Simulation summary

## amorphous GaZnO_x (Ga/Zn = 2/1), Ga atom (bonded to 4 O; 3.51 Å from the defect) at an O vacancy holding one H (charge -1; as H on metal; the missing O was bonded to 3 Ga; nearest metals Ga at 1.5 Å, Ga at 2.0 Å, Zn at 2.7 Å, Ga at 2.8 Å and Zn at 3.4 Å)
r²SCAN results
remark: such values missed their lab check; a learned potential made the glass; metals trap two of the electrons
quadrupole coupling C_Q of ⁷¹Ga: 20.5 MHz
field-gradient asymmetry η: 0.37